Simulation summary

r²SCAN+rVV10 predicts that the reaction RuO4 → RuO3* + O* at a full inhibitor layer of diethyl sulfide (bound by Et2S → C2H5S* + C2H5*; 2.5 per nm²), less one molecule per cell, on clean Ru(0001) (1.57 nm² periodic slab model) (remark: not checked against measurements; the inhibitors move aside, over an unknown barrier) has an energy change of reaction from isolated reactants to adsorbed products of -4.94 eV. RPBE//r²SCAN+rVV10 gives a full inhibitor layer of acetone (bound by acetone → C3H5O* + ½ H2) on bare TiN(100) (1.78 nm² cell, 3.4 molecules per nm²) (remark: r2SCAN+rVV10 missed its lab check on layers' densities and losses) an average energy change of the reaction per molecule of -0.07 eV. transition-state theory on r²SCAN+rVV10 predicts that the reaction Ru(tmm)(CO)3 → Ru(tmm)(CO)2* + CO* (Ru(tmm)(CO)3 = tricarbonyl(trimethylenemethane)ruthenium) at a full inhibitor layer of butanethiol (bound by BuSH → C4H9S* + ½ H2; 5.9 per nm²) on clean Cu(100) (cell footprint 1.01 nm², gas pressure set to 10 Pa) (remark: not checked against measurements; a higher saddle may lie on the way; a surface atom is drawn up, over an unknown barrier; an unconfirmed saddle; with estimated vibrations) has an activation energy for reaction out of the adsorbed state from the Arrhenius equation at 250 °C of 3.10 eV, a log10 of the prefactor of the reaction from the adsorbed state in s⁻¹ at 250 °C of 12.8, a log10 of the rate constant from the adsorbed state in s⁻¹ at 250 °C of -17.1 and a log₁₀ of the forward reaction rate per surface site (s⁻¹) at 250 °C, back reaction ignored of -28.0. transition-state theory on r²SCAN+rVV10 gives (cyclopentadienyl)tris(dimethylamido)hafnium adsorbed on a full inhibitor layer of 1-hexyne (bound by BuCCH + OH* → C6H9* + H2O; 5.0 per nm²), less one molecule per cell, on amorphous HfO2 with 6.7 OH per nm² (1.19 nm² cell, gas at 10 Pa) (remark: not checked against measurements; one patch of a glass that a learned potential made; with estimated vibrations) a log10(equilibrium coverage) of the molecularly adsorbed species at 250 °C, as a fraction of sites and with reactions neglected of -7.8. rev-vdW-DF2//r²SCAN+rVV10 predicts that the reaction [C6H6N]* + HfCp2Cl2 → Cl* + [C6H6N]Hf(C5H5)2Cl* (HfCp2Cl2 = dichlorobis(cyclopentadienyl)hafnium) at a full inhibitor layer of aniline (bound by aniline → C6H6N* + ½ H2; 2.7 per nm²) on clean W(110) (1.48 nm² periodic slab model) (remark: not checked against measurements; an unconfirmed saddle) has a saddle-point energy relative to the isolated reactants of 0.63 eV and a barrier height measured from the adsorbed state of 1.41 eV. HSE06-D3(BJ)//r²SCAN+rVV10 predicts that the reaction Ru(tmm)(CO)3 → RuC7H6O3* (in which its C bonds to the surface's O; Ru(tmm)(CO)3 = tricarbonyl(trimethylenemethane)ruthenium) on bare amorphous Al2O3 (1.11 nm² cell) (remark: r2SCAN+rVV10 missed its lab check on barriers; one patch of a glass that a learned potential made; the adsorbed molecule has a nearly broken bond) has a barrier height measured from the adsorbed state of 0.64 eV. transition-state theory on optB88-vdW//r²SCAN+rVV10 predicts that the reaction Ru(EtCp)* + H2 → RuH(EtCp)* + H* (with that H on an atom that held the fragment) on amorphous MoO3 with 4.1 OH per nm² (a model of molybdenum's native oxide), carrying the product of O-H* + Ru(EtCp)(dmpd) → O-Ru(EtCp)* + Hdmpd (1.46 nm² cell, gas at 10 Pa) (remark: not checked against measurements; from a constrained structure, not a true saddle; one patch of a glass that a learned potential made; the precursor's own reaction is doubtful; the product can fall back, so it assumes a further step that takes 1 s; with estimated vibrations) has a base-10 logarithm of the per-site net rate in s⁻¹ at 150 °C, assuming no competing reactions of -10.3, a base-10 logarithm of the per-site net rate in s⁻¹ at 250 °C, assuming no competing reactions of -10.3, a base-10 logarithm of the per-site net rate in s⁻¹ at 350 °C, assuming no competing reactions of -10.3 and a base-10 logarithm of the per-site net rate in s⁻¹ at 450 °C, assuming no competing reactions of -10.3. r²SCAN+rVV10 predicts that the reaction Zr(NMe2)4 → C8H23N4Zr* + H* (by C-H scission; Zr(NMe2)4 = tetrakis(dimethylamido)zirconium) on disordered RuO2 layer on Ru(0001), with 3.8 OH per nm² (a model of ruthenium's native oxide) (1.57 nm² cell) (remark: one patch of a glass that a learned potential made) has a d(H–O) of the new bond in the product of 0.97 Å. transition-state theory on optB88-vdW//r²SCAN+rVV10 predicts that the reaction N-H* + HfCl4 → N-HfCl3* + HCl at a full inhibitor layer of pinacolborane (bound by HBpin + H* → BC6H12O2* + H2; 1.7 per nm²) on amorphous Si3N4 surface with 4.3 NH2 nm⁻² and 4.3 NH nm⁻² (cell footprint 1.16 nm², gas pressure set to 10 Pa) (remark: not checked against measurements; its edge-sharing tetrahedra may be unusually reactive; one patch of a glass that a learned potential made; the separated products may be too high; the slab has a lower form; with estimated vibrations) has an Arrhenius activation energy of the gaseous product's desorption step, 250 °C of 0.60 eV and a log10 of the desorption rate constant of the gaseous product in s⁻¹ at 250 °C of 10.0. optB88-vdW//r²SCAN+rVV10 predicts that tetrakis(dimethylamido)hafnium adsorbed on a full inhibitor layer of butanethiol (bound by BuSH → C4H9S* + ½ H2; 5.0 per nm²) on (110)-oriented Mo with a (2×1) superstructure of O in threefold hollows (one O per two surface Mo atoms) (1.82 nm² periodic slab model) (remark: not checked against measurements) has a non-dissociative adsorption energy (negative if bound) of -0.94 eV. rev-vdW-DF2//r²SCAN+rVV10 gives tetrakis(dimethylamido)molybdenum adsorbed on a full inhibitor layer of bis(dimethylamino)dimethylsilane (bound by SiMe2(NMe2)2 + H* → SiC4H12N* + C2H7N; 2.1 per nm²) on amorphous SiO2 with 4.1 OH/nm² (1.45 nm² periodic slab model) (remark: not checked against measurements; one patch of a glass that a learned potential made; the slab has a lower form) a non-dissociative adsorption energy (negative if bound) of -0.55 eV. optB88-vdW//r²SCAN+rVV10 gives the reaction O-H* + MoCl5 → O-MoCl4* + HCl at a full inhibitor layer of acetic acid (bound by AcOH + OH* → C2H3O2* + H2O; 3.4 per nm²) on native oxide of tungsten, modeled as amorphous WO3 with 4.1 OH per nm² (1.46 nm² periodic slab model) (remark: not checked against measurements; a product has no bond to the surface, and might desorb; a surface atom is drawn up, over an unknown barrier; may be too low, as electrons probably enter the slab's coarsely sampled conduction band; one patch of a glass that a learned potential made) an energy change of reaction from isolated reactants to adsorbed products of -1.01 eV and a ΔE_rxn (separated reactants → separated products) of -0.61 eV.